DFT results

C6H8Al2O4 [P-1], +2% uniaxial deformation along [001] / HSE06+D3(BJ) / electron effective mass 0.77 m₀